Task: estimate the PBEsol on rescaled r2SCAN geometries result for an interstitial S atom (S(i)) in ditantalum nitride (space group P-31m, No. 162) (S kicks out one N and occupies its site, S2 partial pressure of 1 bar, neglecting compound formation) (remark: not checked against measurements; the lowest interstitial has a host atom off its site, which may take a high barrier to reach; in the undisturbed crystal it would dissolve less, bind to vacancies more strongly and perhaps move faster).
Answer: log10 of the equilibrium concentration of dissolved S in atoms per host atom at 100 °C -29.6, log10 of the equilibrium concentration of dissolved S in atoms per host atom at 400 °C -18.8 and log10 of the equilibrium concentration of dissolved S in atoms per host atom at 800 °C -13.8

Task: estimate the RPBE on rescaled r2SCAN geometries result for an interstitial S atom (S(i)) in zirconium disilicide (space group Cmcm, No. 63) (host Si forced off its site and replaced there by S, exposed to 1 bar H2S + 1 bar H2, compound formation suppressed) (remark: not checked against measurements).
Answer: log10 of the equilibrium concentration of dissolved S in atoms per host atom at 100 °C -49.7, log10 of the equilibrium concentration of dissolved S in atoms per host atom at 400 °C -28.5 and log10 of the equilibrium concentration of dissolved S in atoms per host atom at 800 °C -18.5

Q: What does PBEsol on rescaled r2SCAN geometries give for an interstitial S atom (S(i)) in rhodium aluminide (space group Pm-3m, No. 221) (p(H2S) = p(H2) = 1 bar, assuming no compound formation) (remark: not checked against measurements; the small cell strains the interstitial, raising its energy)?
A: The log10 of the equilibrium concentration of dissolved S in atoms per host atom at 100 °C is -75.5, the log10 of the equilibrium concentration of dissolved S in atoms per host atom at 400 °C is -42.8 and the log10 of the equilibrium concentration of dissolved S in atoms per host atom at 800 °C is -27.5.

Task: estimate the RPBE on rescaled r2SCAN geometries result for an interstitial S atom (S(i)) in tantalum (space group P42/mnm, No. 136) (1 bar S2 atmosphere, in the absence of compound formation) (remark: not checked against measurements).
Answer: log10 of the equilibrium concentration of dissolved S in atoms per host atom at 800 °C -2.3